{"compound": "LaBiO₂I₂", "space_group": "P4mm, #99", "method": "rVV10", "wavenumber of the lowest-lying optical phonon at the Brillouin zone centre (negative if imaginary) [cm⁻¹]": 34.14}
{"compound": "Cu₂CdPbSTe₃", "space_group": "Cm, #8", "method": "HSE", "remark": "doubtful", "theoretical minimum direct band gap [eV]": 0.253}